Calculated properties

Calculations on Hg4Ti6Ta4O25 (P-1) (species: Hg, start: crystal) with r2SCAN+U yield a mass fraction released as Hg in the first step of 9.1 %.